Computed values

1. CoCl$_{2}$(10$\bar{1}$4) slab with one more CoCl$_{2}$ unit, added Co atom (originally bonded to 4 Cl) carrying 1 N2H4, 1.49 nm² surface cell: r²SCAN+rVV10 q$_{Bader}$(Co) 1.17 e, Σq_Bader over the ligands 0.18 e, outward shift of the Co atom 0.58 Å, d$_{min}$(Co–surface) 2.27 Å, N$_{b}$(Co–surface), remaining 2
2. ordered In$_{0.5}$Al$_{0.5}$P (No. 115), point defect Co$_{Al}$: r2SCAN (remark: this charge state isn't settled) cobalt Bader net charge at a total defect charge of 0 0.58 e
3. zinc blende InAs, point defect Co$_{i}$: r²SCAN+rVV10 cobalt Bader net charge at a total defect charge of +2 0.53 e, cobalt Bader net charge at a total defect charge of +1 0.33 e
4. bare CoO(100), top Co atom (originally bonded to 5 O) carrying 2 Me2amd (the surface has 2 H on its O atoms; Me2amd = N,N'-dimethylacetamidinate), 1.42 nm² cell: r²SCAN+rVV10 (remark: crowded by its periodic images; includes a rearrangement of the surface) q$_{Bader}$(Co) 1.17 e, Σq_Bader over the ligands -1.22 e, outward shift of the Co atom 1.05 Å, d$_{min}$(Co–surface) 1.95 Å, N$_{b}$(Co–surface), remaining 2